formula  symmetry  functional  near-Fermi-level density of states (DOS, window half-width ≈ 0.4 eV) [states/eV per atom]
Ni7SnAl4 intermetallic  P-3m1  LDA  0.537
Pd2AuTl intermetallic  P4_2/mmc  LDA  0.380